First-principles data

crystal & symmetry & case & theory & ionization energy [eV] \\
\hline
CdHgTe2 & Pmc21 & (110) surface, 11.9 Å film & r2SCAN+D4 & 5.31 \\
orthorhombic ordered ZnS0.5Se0.5 & Pmc21 & (010)-oriented surface, t_film = 20.2 Å & PBE0@PBE & 6.76 \\